Computed values

Task: estimate the r²SCAN result for Au substituting for Si in Hf2Si (space group I4/mcm) (1 in 8).
Answer: substitution energy 1.8 eV

Task: estimate the r2SCAN+D3(BJ) result for Ga3Ba(10-11) (space group P63/mmc) (d_slab = 7.3 Å) (remark: doubtful: it includes the strain energy of another functional's geometry).
Answer: surface energy 0.7 J/m²

Q: What does GGA-PBEsol give for Al8CuRh2 (space group C2/m) (remark: without LO-TO splitting)?
A: The highest zone-center phonon frequency is 531 cm⁻¹.

Task: estimate the GGA-PBEsol result for PbTi4SiN2 (space group P2/m).
Answer: volume 14 Å³ per atom

Q: What does PET-OMat-S (machine-learned potential) give for PdK2Te2(1 0 0) (space group Immm) (d_slab = 8.0 Å)?
A: The surface energy is 0.5 J/m².

Q: What does PET-OMAD-S (machine-learned potential) give for Ba6SeS4 (space group C2/m)?
A: The transverse speed of sound in a polycrystal is 2.088 km/s and the elastic Debye temperature is 211.0 K.

Q: What does HSE give for a Ge-on-Ga substitution in chalcopyrite GaCuS2 (space group I-42d) (1 in every 8 substituted) (remark: doubtful)?
A: The calculated widest gap near the Fermi level is 0.730 eV, the net spin moment of the cell is 0.500 μB and the largest spin moment on one atom is 0.089 μB.
Experimentally, undoped GaCuS2 (I-42d) has a band gap of 2.4 eV.

Q: What does r²SCAN give for Mo2As3P (space group P1)?
A: The volume is 17 Å³ per atom.

Q: What does TASK give for BiMnSr2O6 (space group C2/m)?
A: The density of states within about 0.4 eV of the Fermi level is 0.117 states/eV per atom, the spin polarisation near the Fermi level is -13.62 % and the largest spin moment on one atom is 3.369 μB.

Q: What does optB88-vdW give for Tl2PdCl6 (space group Fm-3m)?
A: The formation energy is -1.0 eV per atom.

Task: estimate the HSE result for a Sr-on-Mg substitution in RuMg2H4 (space group Cmcm) (1 in every 16 substituted).
Answer: calculated widest gap near the Fermi level 1.583 eV and calculated gap between filled and empty levels 1.583 eV

Task: estimate the r²SCAN result for BiMnO4 (space group Cmmm).
Answer: lattice constant a 6.618 Å, lattice constant b 6.647 Å and lattice constant c 3.263 Å

Q: What does r²SCAN give for a Co-on-Rh substitution (5-fold site) in Rh6HfSi4 (space group P-6m2) (1 in every 18 substituted)?
A: The substitution energy is 1.0 eV.

Q: What does PET-MAD-S 1.6 (machine-learned potential) give for MoZrN2(0 1 0) (space group Pnma) (d_slab = 6.1 Å)?
A: The surface energy is 2.5 J/m².

Task: estimate the r²SCAN result for a neutral S vacancy in Sc4PS4 (space group I4/m) (cell size N_atoms = 36).
Answer: mean outward shift of the defect site's first shell of neighbours 0.043 Å and largest shift of a host atom 0.074 Å

Task: estimate the r2SCAN+SOC result for TlKCl2 (space group R3m) (remark: doubtful: it includes the strain energy of another functional's geometry).
Answer: formation energy -1.6 eV per atom